Computed values

With r2SCAN, we obtain for cubic Y₂IrNi [No. 225] a volume of 19.6 Å³/atom.